Calculated properties

compound & symmetry & system & functional & remark & result \\
\hline
anatase TiO2 & I41/amd & Co on Ti's site, charge +1, spin 1, about Cs symmetry, nucleus: O with 1 Co at 1.77 Å and 2 Ti at 2.01 Å, 1.77 Å from the atom with the most spin & HSE06 & a lower, rearranged state exists & isotropic ¹⁷O hyperfine constant A_iso -6.72 MHz; anisotropic ¹⁷O hyperfine coupling constant b (A∥ = a + 2b) -14.7 MHz; ¹⁷O quadrupolar coupling constant CQ -5.05 MHz; ηQ 0.06; net spin within the atom's Voronoi cell 0.126 electrons; Ns↑ − Ns↓ in the atom's PAW sphere 0.002 electrons \\
hydroxylated m-HfO2(-111) surface (OH coverage: 2.3 nm⁻² terminal, 2.3 nm⁻² bridging) & - & band of the O-H stretch of hydrogen-bonded OH bonded to two Hf (the lower in wavenumber of 2 such; one mode per cell) at the reacting site after the step O-H* + MoOCl4 → O-MoOCl3* + HCl, slab model with a cell area of 1.3 nm² & PBEsol & not checked against measurements; other bonds also changed, which the equation doesn't show; the product may have lower forms; rough, from few k-points & infrared band strength per cell, summed over the two in-plane axes 2600 km/mol \\
Al(CH3)3(ads) → Al(CH3)2(ads) + CH3(ads) on the Al-terminated (100) surface of RuAl at a CO precoverage of 11.2 nm⁻² & - & periodic surface cell of 1.07 square nanometres & rev-vdW-DF2 & this method missed its lab check on clean surfaces' barriers; the layer rearranges into a higher form than its reference, and a lower one may exist; an adsorbed state may be short-lived; the surface itself rearranges; the path may rise further; only an estimate, as no saddle converged & reverse barrier height, Eb,rev, from products at infinite separation on the surface 2.31 eV \\
a regular La-O bond near the interface of amorphous La2O3 on amorphous SiO2 & - & 0.1 Å into the amorphous SiO2 from interface 1, total charge 0, reaction: La-O + H2O → La-OH + H-O & HSE06 + transition-state theory with a kT/h prefactor & one path at one site in one model; the bonds that change differ from those named; not checked against measurements & base-10 logarithm of the zero-point-corrected forward rate in s⁻¹ at 125 °C -22.1; base-10 logarithm of the zero-point-corrected forward rate in s⁻¹ at 400 °C -7.6; common logarithm of the zero-point-corrected back-reaction rate in s⁻¹ at 125 °C 10.4; common logarithm of the zero-point-corrected back-reaction rate in s⁻¹ at 400 °C 11.6 \\